First-principles data

| crystal | space group | system | theory | computed electronic band gap [eV] |
|---|---|---|---|---|
| ordered Sr0.5Ca0.5O3 | C2, No. 5 | - | HSE | 4.74 |
| Pd3AuSb8 | R-3, No. 148 | (0001) face, 11.3 Å slab | r²SCAN | 0.00 |